Calculated properties

Si(nPr)(OMe)3 adsorbed on α-cristobalite SiO2(101) with 4.9 single silanols per nm², coverage 0.61 per nm², intact; RPBE-D3//r²SCAN+rVV10 (remark: the same calculation in r2SCAN+rVV10 missed its lab check); adsorption energy (negative if bound) -0.96 eV
Sn(NMe2)4 adsorbed on fluorinated monoclinic HfO2(-111), with 18.3 F per nm², coverage 0.76 per nm², intact; HSE06-D3//r²SCAN+rVV10 (remark: not checked against measurements; the surface is metastable, as it has a lower form; a bond of the surface opens); adsorption energy (negative if bound) -2.62 eV